Q: What does HSE06 (partly with r²SCAN force constants) + T-matrix and Boltzmann transport give for Co_Si in elemental silicon-I (neutral charge state with 1 unpaired electron) (remark: the same calculation in r2SCAN missed its lab check; leaves out scattering by the defect's spin or reorientation; rough, as its electronic state depends on the k-points)?
A: The lattice contribution to the thermal conductivity at 300 K with 1 × 10¹⁷ defects per cm³ is 171 W/m·K, the κph (T = 300 K, n_def = 1 × 10¹⁸ cm⁻³) is 155 W/m·K, the phonon contribution to the thermal conductivity at 300 K with 1 × 10¹⁹ defects per cm³ is 110 W/m·K and the 300 K lattice thermal conductivity at a defect density of 1E20 cm-3 is 47.4 W/m·K.

Task: estimate the HSE06 (partly with r²SCAN force constants) + T-matrix and Boltzmann transport result for Zn_C in 3C-carborundum (net charge: +1, unpaired electrons: 3, free-carrier scattering omitted) (remark: the same calculation in r2SCAN missed its lab check on dopants that give free carriers; the defect's scattering is probably a little low; leaves out scattering by the defect's spin or reorientation; may not be converged in the phonon mesh; from a small supercell, whose images affect the defect strongly).
Answer: lattice contribution to the thermal conductivity at 300 K with 1 × 10¹⁷ defects per cm³ 537 W/m·K, κph (T = 300 K, n_def = 1 × 10¹⁸ cm⁻³) 511 W/m·K, phonon contribution to the thermal conductivity at 300 K with 1 × 10¹⁹ defects per cm³ 408 W/m·K and 300 K lattice thermal conductivity at a defect density of 1E20 cm-3 214 W/m·K

Task: estimate the PBEsol (partly with r²SCAN force constants) + T-matrix and Boltzmann transport result for Si_Zn in IGZO (R3m) (ordered host, defect charge +2, carrier scattering of phonons omitted, direction-averaged) (remark: the same calculation in r2SCAN missed its lab check on dopants that give free carriers; the defect's scattering is probably a little low; the real, disordered material conducts heat much less well).
Answer: lattice contribution to the thermal conductivity at 300 K with 1 × 10¹⁷ defects per cm³ 23.2 W/m·K, κph (T = 300 K, n_def = 1 × 10¹⁸ cm⁻³) 23.1 W/m·K, phonon contribution to the thermal conductivity at 300 K with 1 × 10¹⁹ defects per cm³ 22.0 W/m·K, 300 K lattice thermal conductivity at a defect density of 1E20 cm-3 17.3 W/m·K and lattice thermal conductivity at 300 K for a defect concentration of 1 × 10²¹ cm⁻³ 9.65 W/m·K

Q: What does HSE06 (partly with r²SCAN force constants) + T-matrix and Boltzmann transport give for the oxygen monovacancy (V_O) in wurtzite zinc monoxide (P63mc) (defect charge q = 0, n_def = 1 × 10^20 cm^-3, orientation-averaged) (remark: the same calculation in r2SCAN missed its lab check; a lower structure may have been missed; this charge state may not be the stable one)?
A: The lattice thermal conductivity at 300 K with a boundary scattering length of 20 nm is 9.02 W/m·K, the lattice thermal conductivity at 300 K with a boundary scattering length of 100 nm is 15.8 W/m·K and the lattice thermal conductivity at 300 K with a boundary scattering length of 1000 nm is 25.7 W/m·K.

Task: estimate the r²SCAN + T-matrix and Boltzmann transport result for In_C in diamond (carbon) (1×10²⁰ cm⁻³ of defects in the -1 charge state, neglecting phonon-carrier scattering) (remark: this method missed its lab check on dopants that give free carriers).
Answer: lattice thermal conductivity at 300 K with a boundary scattering length of 20 nm 61.5 W/m·K, lattice thermal conductivity at 300 K with a boundary scattering length of 100 nm 162 W/m·K and lattice thermal conductivity at 300 K with a boundary scattering length of 1000 nm 289 W/m·K

Q: What does PBEsol (partly with r²SCAN force constants) + T-matrix and Boltzmann transport give for As_N in 2H-aluminium nitride (orientation-averaged, net charge +1 e, 1 unpaired e⁻, free-carrier scattering not included) (remark: the same calculation in r2SCAN missed its lab check on dopants that give free carriers; the defect's scattering is probably a little low; leaves out scattering by the defect's spin or reorientation; rough, as it's largely extrapolated to long waves; from a small supercell, whose images affect the defect strongly; sensitive to a small gap between the defect's levels)?
A: The lattice thermal conductivity at 300 K for a defect concentration of 1 × 10²¹ cm⁻³ is 23.5 W/m·K.

Task: estimate the HSE06 (partly with r²SCAN force constants) + T-matrix and Boltzmann transport result for Sb_In in ZB indium monophosphide (1×10²⁰ cm⁻³ of defects in the +2 charge state, neglecting phonon-carrier scattering) (remark: the same calculation in r2SCAN missed its lab check on dopants that give free carriers).
Answer: LTC at 300 K with the defect modelled solely by its mass difference ΔM 70.6 W/m·K

Q: What does HSE06 (partly with r²SCAN force constants) + T-matrix and Boltzmann transport give for La on Mg's site in MgO (Fm-3m) (charge +1, no free-carrier scattering) (remark: the same calculation in r2SCAN missed its lab check on dopants that give free carriers; the defect's scattering is probably a little low)?
A: The lattice contribution to the thermal conductivity at 300 K with 1 × 10¹⁷ defects per cm³ is 54.8 W/m·K, the κph (T = 300 K, n_def = 1 × 10¹⁸ cm⁻³) is 54.3 W/m·K, the phonon contribution to the thermal conductivity at 300 K with 1 × 10¹⁹ defects per cm³ is 50.5 W/m·K, the 300 K lattice thermal conductivity at a defect density of 1E20 cm-3 is 34.7 W/m·K and the lattice thermal conductivity at 300 K for a defect concentration of 1 × 10²¹ cm⁻³ is 13.4 W/m·K.

Q: What does HSE06 (partly with r²SCAN force constants) + T-matrix and Boltzmann transport give for Ca on Ge's site in diamond-cubic Ge (Fd-3m) (charge -2, Ca relaxed off the site, like an interstitial beside a vacancy, no free-carrier scattering, 1e20 defects/cm³) (remark: the same calculation in r2SCAN missed its lab check on dopants that give free carriers; from a small supercell, whose images affect the defect strongly)?
A: The LTC at 300 K with the defect modelled solely by its mass difference ΔM is 62.5 W/m·K and the phonon thermal conductivity at 300 K with defect-induced force-constant changes but no mass difference is 25.6 W/m·K.

Q: What does PBEsol (partly with r²SCAN force constants) + T-matrix and Boltzmann transport give for P on N's site in β-Si3N4 (P63/m) (6h N site, charge +1, 1 unpaired electron, no free-carrier scattering, 1e20 defects/cm³) (remark: the same calculation in r2SCAN missed its lab check on dopants that give free carriers; the defect's scattering is probably a little low; leaves out scattering by the defect's spin or reorientation; this method makes the pure crystal's conductivity far too high; rough, as an atom is too loosely held to be harmonic)?
A: The lattice thermal conductivity perpendicular to the c axis at 300 K is 48.8 W/m·K and the κph(300 K) along c is 91.4 W/m·K.

Q: What does PBEsol (partly with r²SCAN force constants) + T-matrix and Boltzmann transport give for O_Sb in zinc-blende aluminium antimonide (off-centre O configuration, q = -1, n_def = 1 × 10^20 cm^-3, phonon–electron scattering omitted) (remark: the same calculation in r2SCAN missed its lab check on dopants that give free carriers)?
A: The LTC at 300 K with the defect modelled solely by its mass difference ΔM is 26.7 W/m·K.

Task: estimate the HSE06 (partly with r²SCAN force constants) + T-matrix and Boltzmann transport result for Mo_Ga in cubic gallium monoarsenide (defect conc. 1E20/cm3, q = +1, 2 unpaired e⁻, excl. free-carrier scattering) (remark: the same calculation in r2SCAN missed its lab check on dopants that give free carriers; the defect's scattering is probably a little low; leaves out scattering by the defect's spin or reorientation; from a small supercell, whose images affect the defect strongly).
Answer: phonon thermal conductivity at 300 K with defect-induced force-constant changes but no mass difference 34.7 W/m·K

Q: What does PBEsol (partly with r²SCAN force constants) + T-matrix and Boltzmann transport give for Co_In in bixbyite diindium trioxide (S6 site of the In sublattice, no net charge, 1x10^20 defects per cm^3) (remark: the same calculation in r2SCAN missed its lab check)?
A: The LTC at 300 K with the defect modelled solely by its mass difference ΔM is 12.5 W/m·K and the phonon thermal conductivity at 300 K with defect-induced force-constant changes but no mass difference is 12.2 W/m·K.

Q: What does PBEsol (partly with r²SCAN force constants) + T-matrix and Boltzmann transport give for W_Ga in monoclinic gallium sesquioxide (octahedral Ga site, +3 charge state, free-carrier scattering neglected, defect concentration 1×10²⁰ cm⁻³, directionally averaged) (remark: the same calculation in r2SCAN missed its lab check on dopants that give free carriers; the change in the bonds probably reaches beyond the atoms calculated)?
A: The LTC at 300 K with the defect modelled solely by its mass difference ΔM is 14.4 W/m·K.

Q: What does HSE06 (partly with r²SCAN force constants) + T-matrix and Boltzmann transport give for Ce_Al in α-aluminum(III) oxide (q = +1, defect density 1×10²⁰ cm⁻³, without phonon-carrier scattering, orientational average) (remark: the same calculation in r2SCAN missed its lab check on dopants that give free carriers; the defect's scattering is probably a little low; may not be converged in the phonon mesh)?
A: The phonon thermal conductivity at 300 K with defect-induced force-constant changes but no mass difference is 28.8 W/m·K.

Q: What does r²SCAN + T-matrix and Boltzmann transport give for Cl on P's site in zinc-blende GaP (F-43m) (charge +2, no free-carrier scattering, 1e20 defects/cm³) (remark: this method missed its lab check on dopants that give free carriers; the defect's scattering is probably a little low)?
A: The phonon thermal conductivity at 300 K with defect-induced force-constant changes but no mass difference is 36.7 W/m·K.